Calculated properties

Compound  Space group  Case  Theory  Calculated band gap energy E_g from DD-RSH-CAM [eV]  experiment
B1 Cs1 Se2  R-3c  -  DD-RSH-CAM  4.75  -
β-germanium nitride  P6_3/m  -  DD-RSH-CAM  4.47  -
SrAlGeN3  Cc  -  DD-RSH-CAM  4.90  -
K6 S2 Te1  Immm  -  DD-RSH-CAM  4.24  -
Cs1 K1 Li4 S1 Se2  P4/nmm  -  DD-RSH-CAM  3.73  -
Cs2 Mg1 S3  P-1  -  DD-RSH-CAM  4.69  -
B1 N1 O1 Sr1  P2_1/c  -  DD-RSH-CAM  5.96  -
beta-silicon nitride  -  -  DD-RSH-CAM  6.92  Si3N4 (amorphous): band gap = 5.0 eV (approximate value)
Mg10P4N13F  Cm  -  DD-RSH-CAM  4.92  -
H2 Mg4 Mo2 N10 W3  P6_3/mmc  -  DD-RSH-CAM  0.98  -
ordered In0.5Ga0.5Te  C2/c  -  DD-RSH-CAM  1.15  -
Cd4 In1 Li1 Mg1 S12 Zn5  P2/m  against: water  DD-RSH-CAM  3.37  -
Ge1 Mg1 O6 Y2  P2_1/c  -  DD-RSH-CAM  8.06  -
corundum-type Mg4Ta2O9  P-3c1  -  DD-RSH-CAM  7.67  -
B2 O6 Sc1 Y1  R-3  -  DD-RSH-CAM  8.85  -
Ge6AsN7  P31c  -  DD-RSH-CAM  3.10  -
GaTi2VO8  Pc  -  DD-RSH-CAM  3.58  -
Ca1 F1 N1 Sr1  Pmmn  -  DD-RSH-CAM  3.49  -
Y3ScO6  R-3  -  DD-RSH-CAM  7.57  -
La3Si6N11  P4bm  -  DD-RSH-CAM  4.89  -
Li6 S2 Te1  P-31m  -  DD-RSH-CAM  4.35  -
Rb4Sn2Te7  C2/c  -  DD-RSH-CAM  2.35  -
Be1 Cs2 I4  P2_1/m  -  DD-RSH-CAM  6.38  -
As2 Cl1 F1 Ge2 S6  P-1  -  DD-RSH-CAM  3.51  -
RbLaSi2Te2O12  P312  -  DD-RSH-CAM  7.58  -
Cl4 Ge7 Se12  P-4  -  DD-RSH-CAM  3.12  -
K1 Li1 O1  P4/nmm  -  DD-RSH-CAM  6.44  -
potassium sulphide (K2S)  Pnma  atoms: as cut  DD-RSH-CAM  4.74  -